a L10 FePt(110) slab (9.5 Å film) was studied in WC, where its near-Fermi-level density of states (DOS, window half-width ≈ 0.2 eV) equals 0.881 states/eV per atom, its spin polarisation of the electronic states near the Fermi level equals -48.64 % and its maximum atom-resolved spin moment equals 3.085 Bohr magnetons.
Within DFT (LDA), a S(001) slab (Cmmm, orthorhombic) (10.3 Å film) is found to have a near-Fermi-level density of states (DOS, window half-width ≈ 0.2 eV) of 0.381 states/eV per atom.
Within PBE+D3(BJ), Pt1 Se4 Sn1 (C2/m, monoclinic) is found to have a near-Fermi-level density of states (DOS, window half-width ≈ 0.2 eV) of 0.133 states/eV per atom.
Within PBE+D3, CuBiTeSe (Pmc21) (remark: doubtful) is found to have a near-Fermi-level density of states (DOS, window half-width ≈ 0.2 eV) of 0.118 states/eV per atom.
Within PBE+D3, beta-SrSi$_2$ (I4$_1$/amd, tetragonal) is found to have a near-Fermi-level density of states (DOS, window half-width ≈ 0.2 eV) of 0.304 states/eV per atom.
A nanosheet of Nb1 Pd1 S6 Ta1 (Cm, monoclinic) (1 layer) was studied in optB88-vdW, where its near-Fermi-level density of states (DOS, window half-width ≈ 0.2 eV) equals 0.167 states/eV per atom.
ordered AlP$_{0.5}$As$_{0.5}$ (R-3m, rhombohedral) was studied in DFT-r2SCAN, where its near-Fermi-level density of states (DOS, window half-width ≈ 0.2 eV) equals 0.283 states/eV per atom and its average band velocity magnitude at E$_F$ equals 7.066 10⁵ m/s.
Within DFT-PBEsol, the (10-10) surface of TiPdGe (P-62m) (15.4 Å film) is found to have a near-Fermi-level density of states (DOS, window half-width ≈ 0.2 eV) of 0.752 states/eV per atom.
Within DFT (LDA), rock-salt ScBi is found to have a near-Fermi-level density of states (DOS, window half-width ≈ 0.2 eV) of 0.200 states/eV per atom and an average band velocity magnitude at E$_F$ of 6.351 10⁵ m/s.
Within DFT-PBE, a thin film exposing the (001) face of Au (about 12 Å thick, with In for the outermost Au) is found to have a near-Fermi-level density of states (DOS, window half-width ≈ 0.2 eV) of 0.447 states/eV per atom.
Within LDA (VWN), a B32 LiCd(111) slab (7.6 Å film) is found to have a near-Fermi-level density of states (DOS, window half-width ≈ 0.2 eV) of 0.424 states/eV per atom.
Co1 Si1 Ti1 (P-62m, hexagonal) was studied in DFT (LDA), where its near-Fermi-level density of states (DOS, window half-width ≈ 0.2 eV) equals 0.732 states/eV per atom.
Within DFT-PBE, an Al2 Co1 Ni1(001) slab (P2$_1$, monoclinic) (9.1 Å film) is found to have a near-Fermi-level density of states (DOS, window half-width ≈ 0.2 eV) of 0.635 states/eV per atom.
Within DFT-PBEsol, HfZrN2 (C2/m) is found to have a near-Fermi-level density of states (DOS, window half-width ≈ 0.2 eV) of 0.301 states/eV per atom.
Within DFT (LDA), a nanosheet of Mo1 Se10 Sn2 Ti2 (C2, monoclinic) (2 layers) (remark: doubtful: the cells may differ in a second way, such as a distortion that only some of them made, so their differences needn't come from the stated change) is found to have a near-Fermi-level density of states (DOS, window half-width ≈ 0.2 eV) of 0.310 states/eV per atom.
Within DFT (LDA), a WC-type WN(11-20) slab (5.7 Å film) (remark: doubtful) is found to have a near-Fermi-level density of states (DOS, window half-width ≈ 0.2 eV) of 0.382 states/eV per atom.
The (100) surface of AgCu2Sn2 (C2/m) (11.6 Å film) was studied in DFT-PBEsol (remark: doubtful), where its near-Fermi-level density of states (DOS, window half-width ≈ 0.2 eV) equals 0.362 states/eV per atom.
A nanosheet of CdI2-type FeBr$_2$ (4 layers) was studied in LDA (VWN), where its near-Fermi-level density of states (DOS, window half-width ≈ 0.2 eV) equals 1.013 states/eV per atom, its spin polarisation of the electronic states near the Fermi level equals -100 % and its maximum atom-resolved spin moment equals 3.452 Bohr magnetons.
Within optB88-vdW, the (101) surface of BaCu2As2 (I4/mmm) (11.8 Å film) is found to have a near-Fermi-level density of states (DOS, window half-width ≈ 0.2 eV) of 0.482 states/eV per atom.
an Al4 Cu1 Ru1(11-20) slab (R-3m, rhombohedral) (8.1 Å film) was studied in DFT-PBEsol, where its near-Fermi-level density of states (DOS, window half-width ≈ 0.2 eV) equals 0.475 states/eV per atom.
a Ga2 Mg1 Sc2(100) slab (P4/mbm, tetragonal) (7.2 Å film) was studied in r2SCAN+rVV10, where its near-Fermi-level density of states (DOS, window half-width ≈ 0.2 eV) equals 0.877 states/eV per atom.
Within DFT-PBEsol, a Mn1 Si2 Ti1(100) slab (Pmn2$_1$, orthorhombic) (5.6 Å film) is found to have a near-Fermi-level density of states (DOS, window half-width ≈ 0.2 eV) of 0.769 states/eV per atom, a spin polarisation of the electronic states near the Fermi level of -27.64 % and a maximum atom-resolved spin moment of 1.779 Bohr magnetons.
Within DFT-PBEsol, an ordered Zr$_{1.5}$Ti$_{0.5}$N(010) slab (Amm2, orthorhombic) (3.8 Å film) is found to have a near-Fermi-level density of states (DOS, window half-width ≈ 0.2 eV) of 0.872 states/eV per atom.
The (100) surface of WSnO4 (Cmmm) (10.2 Å film) was studied in RPBE, where its near-Fermi-level density of states (DOS, window half-width ≈ 0.2 eV) equals 0.391 states/eV per atom.